Computed values

## Fe2Pb3O4Cl2 (I4/mmm)
PET-OMat-S (machine-learned potential) results
remark: without LO-TO splitting
highest optical phonon frequency at Γ: 491 1/cm